Computed values

compound	method	remark	result
tetragonal Pb$_{2}$ZrTiO$_{6}$(110) [perovskite (100)] on a double perovskite Ca$_{3}$WO$_{6}$(001) substrate	r²SCAN+rVV10 with HSE06 band edges	-	valence offset (film less substrate) 1.27 eV
chalcopyrite ZnSnSb$_{2}$(100) on a cubic GaSb(100) substrate, coincidence cell 2	r²SCAN+rVV10	not checked against measurements	valence offset (film less substrate) 0.11 eV; conduction offset (film less substrate) -0.13 eV